- Ir7Pt (Fm-3m), neutral Ir vacancy (next to 12 Ir), 32-atom cell, Ir-rich: PBEsol formation energy 2.13 eV
- YbSi3 (I4/mmm), neutral interstitial boron (B_i), 64-atom host supercell, Yb-rich regime: PBEsol formation energy 1.62 eV
- UMnO4 (Imma), neutral Mn-on-U antisite, 24-atom cell, from the pure elements: PBEsol formation energy 6.15 eV
- CaAuAl4Ge2 (R-3m), neutral interstitial carbon (C_i), vs. pure elements, 32 atoms/cell: r2SCAN formation energy 3.03 eV
- ScRh2NiB (P4/mmm), neutral Rh-on-Sc antisite, 30-atom cell, from the pure elements: r2SCAN formation energy 5.06 eV
- InSeS (P2_1/c), neutral interstitial oxygen (O_i), vs. pure elements, 24 atoms/cell: AM05 (remark: doubtful: it includes the strain energy of another functional's geometry) formation energy -0.33 eV
- TaPtAl (F-43m), neutral vacant aluminum site (VAl), vs. pure elements, 24 atoms/cell: LDA (remark: doubtful: it includes the strain energy of another functional's geometry) formation energy 4.59 eV
- In8Se7S (P3m1), neutral Se vacancy (site 2 of 7), 48-atom cell, from the pure elements: r²SCAN+D3(BJ) formation energy 2.65 eV
- Ti4Co7Si6 (Im-3m), neutral Co-on-Ti antisite, 34-atom cell, from the pure elements: PBEsol formation energy 2.08 eV
- In2AsSb (Pm), neutral In vacancy (site 3 of 6), 24-atom cell, from the pure elements: PBEsol+D3(BJ) (remark: doubtful: it includes the strain energy of another functional's geometry) formation energy 2.58 eV
- TaNb14Ir (Cmmm), neutral vacant niobium site (VNb) (site 6 of 6), vs. pure elements, 32 atoms/cell: PET-MAD-S 1.6 (machine-learned potential) formation energy 2.68 eV
- Ti3Fe8Pt (P3m1), neutral vacant titanium site (VTi) (next to 12 Fe, 3 Pt and 1 Ti), vs. pure elements, 36 atoms/cell: PBEsol (remark: doubtful) formation energy 4.44 eV
- LiBa4Ta3O12 (Im-3m), neutral lithium on the tantalum site (LiTa), vs. pure elements, 40 atoms/cell: r²SCAN+D3(BJ)-ATM (remark: doubtful) formation energy 12.17 eV
- Ga2Al3PAs4 (R3m), neutral arsenic on the phosphorus site (AsP), vs. pure elements, 70 atoms/cell: r2SCAN formation energy 0.08 eV
- MgTi2Rh3 (P4/mmm), neutral vacant titanium site (VTi), vs. pure elements, 24 atoms/cell: r²SCAN+rVV10 (remark: doubtful: it includes the strain energy of another functional's geometry) formation energy 2.52 eV
- Y2Au3AgGa4 (P-4m2), neutral Au vacancy (5-fold site), 30-atom cell, from the pure elements: r²SCAN+SOC (remark: doubtful: it includes the strain energy of another functional's geometry) formation energy 1.56 eV
- Cd2Zn3S3Se2 (Cm), neutral vacant sulfur site (VS) (next to 1 Cd and 3 Zn), vs. pure elements, 30 atoms/cell: PET-MAD-S 1.6 (machine-learned potential) formation energy 3.56 eV
- Zn4SSeTe2 (R3m), neutral S-on-Te antisite (site 1 of 2), 32-atom cell, from the pure elements: HSE06 formation energy -0.64 eV
- TiVSi4 (C2/m), neutral V vacancy, 36-atom cell, from the pure elements: PET-OMAD-S (machine-learned potential) formation energy 1.85 eV
- Sc5Si2Sb (Fmmm), neutral silicon on the antimony site (SiSb), vs. pure elements, 32 atoms/cell: PET-MAD-S 1.6 (machine-learned potential) formation energy 1.02 eV
- HfAg3S4 (P-43m), neutral Hf vacancy, 32-atom cell, from the pure elements: PET-MAD-S 1.6 (machine-learned potential) formation energy 8.11 eV
- Ni3Cu2Al (P-3), neutral nickel on the aluminum site (NiAl), vs. pure elements, 36 atoms/cell: r²SCAN+rVV10 formation energy 1.79 eV
- β2-Na2UF6, neutral uranium on the sodium site (UNa), vs. pure elements, 27 atoms/cell: PBEsol (remark: doubtful) formation energy 1.29 eV
- HfTa5W6 (C2/m), neutral vacant tantalum site (VTa) (site 2 of 3), vs. pure elements, 24 atoms/cell: MACE-MPA-0 (machine-learned potential) formation energy 4.89 eV